Within DFT-LDA, a sheet of IrTaTe4 (Pmn21) (1L nanosheet) is found to have a work function of 4.46 eV.
The (10-10) face of Co2PtSi6 (P-3m1) (slab thickness = 6.6 Å) was studied in DFT (PBEsol), where its work function equals 4.94 eV.
Within DFT (PBE), the (0001) face of C40 Ge2Ta (slab thickness = 6.8 Å) is found to have a work function of 4.33 eV.
Within revPBE, the (110) face of CoFe2Pd (P4/mmm) (slab thickness = 7.6 Å) is found to have a work function of 4.30 eV.
A neutral Te vacancy defect (next to 4 Bi and 2 Sb) in a sheet of BiSbSe2Te (simulation box of 20 atoms) was studied in vdW-DF-cx, where its work function equals 4.97 eV.
The (100) face of rutile CrO2 (slab thickness = 8.8 Å) was studied in DFT-LDA, where its work function equals 6.25 eV.
Within DFT (PBEsol), the (11-20) face of Al2CS (R-3m) (slab thickness = 4.8 Å) is found to have a work function of 4.07 eV.
The (010) face of FeSTe (P21/c) (slab thickness = 8.9 Å) was studied in BLYP (remark: doubtful), where its work function equals 4.19 eV.
A sheet of CrNbSe4 (Pmn21) (1L nanosheet) was studied in rev-vdW-DF2, where its work function equals 5.31 eV.
Within DFT (PBE), the (110) face of CuFe2Ni (P4/mmm) (slab thickness = 5.4 Å) is found to have a work function of 4.51 eV.
The (10-11) face of Cu2La (P6/mmm) (slab thickness = 7.9 Å) was studied in AM05, where its work function equals 2.83 eV.
A sheet of PdNb2S3Se3 (Cm) (1 layer) was studied in r2SCAN+D3(BJ) (remark: doubtful), where its work function equals 5.50 eV.